First-principles data

| formula | symmetry | system | functional | remark | result |
|---|---|---|---|---|---|
| Cd1 La3 O1 | Pm-3m | uniaxial strain ε = +1% along [110] | optB88-vdW | - | lowest optical phonon frequency at Γ (imaginary shown as negative) 73.43 1/cm |
| CsCuCdS2 | Cmme | - | LDA | doubtful | hole effective mass (harmonic mean over directions) 1.294 m0 |
| K1 La1 Te2 | R-3m | - | SCAN | doubtful: it includes the strain energy of another functional's geometry | E_f -1.69 eV per atom |
| S4 Se2 V3 | P3m1 | - | rVV10 | - | elastic tensor component C13 19.83 GPa; elastic tensor component C33 49.00 GPa; elastic tensor component C44 14.35 GPa; largest local magnetic moment (spin contribution) 0.771 μ_B; Poisson's ratio νH in the Hill approximation 0.229 |